DFT results

With RPBE ΔSCF on r²SCAN+rVV10 geometries, we obtain for a surface Ru atom (bonded to H and 9 Ru, and to Se of the adsorbate; 1.1 Å below the adsorbate-free surface's top heavy atom) beside reacted H2Se (split into HSe (on Ru) and H (on Ru)) on Ru(0001), with a quarter layer of O in hcp hollows (2×2) (coverage 0.99 per nm²) (remark: its lab check passed, but had no case like this; other products may be lower) a Ru 3d5/2 binding energy (referenced to the Fermi level, calibrated to one measured line) of 279.68 eV and a Ru 3d5/2 binding energy shift relative to the substrate peak of -0.32 eV.